Within PET-OMat-S (machine-learned potential), Ti3VIn2 (P4/mmm) (at 10 GPa) (remark: without LO-TO splitting) is found to have a top optical phonon of 294 cm-1.
Within DD-r2SCANH, MgSbSe2I (C2/m, monoclinic) is found to have a computed band gap of 2.15 eV.